r2SCAN meta-GGA gives an O vacancy with added 2 F near the interface of SiO2 on Si(001) (model 3) (at a depth of 0.3 Å in the Si from interface 1) (remark: one site in one model; shallow levels aren't counted; includes a wider rearrangement of the stack) a Fermi-level-independent charge state within the band gap of Si of 0.00 e.
r2SCAN meta-GGA gives O interstitial close to the Si(001)/Si₄O₅N₂ interface (0.1 Å deep in the amorphous Si₄O₅N₂ measured from interface #1, number of Si bonds 2 for charge 0 e and 2 for charge -2 e) (remark: one site in one model; shallow levels aren't counted) a Fermi-level-independent charge state within the band gap of Si of 0.00 e.
r2SCAN meta-GGA gives a regular Hf atom (as a self-trapping site) near the interface of HfO2/SiO2 on Si(001) (model 2) (0.5 Å into the amorphous SiO2 from interface 2, the first interface of SiO2 with HfO2, at a site bonded to 5 O) (remark: one site in one model; shallow levels aren't counted) a Fermi-level-independent charge state within the band gap of Si of 0.00 e.
TASK predicts that interstitial hydrogen near the interfaces of a ZrO₂/SiO₂ bilayer dielectric on Si(001) (interface 2 (first one between SiO₂ and ZrO₂), 0.7 Å into a-SiO₂, bonded to 1 O (charge +1) or 1 Si (charge -1)) (remark: one site in one model; shallow levels aren't counted; includes a wider rearrangement of the stack; its depth differs with its charge) has a Fermi-level-independent charge state within the band gap of Si of -1 e.
TASK gives an N vacancy with added F near the interface of Si2N2O on Si(001) (0.2 Å into the Si from interface 1) (remark: one site in one model; shallow levels aren't counted) a Fermi-level-independent charge state within the band gap of Si of 0.00 e.